## Zr3AuGa5 (space group P-62m, No. 189)
DFT-r2SCAN results
density: 8.449 g/cm³
average nearest-neighbour interatomic distance: 2.640 Å
length of lattice vector a: 6.838 Å
cell parameter along the c axis: 3.976 Å
average nearest-neighbor distance at the 9-coordinate Au site: 2.711 Å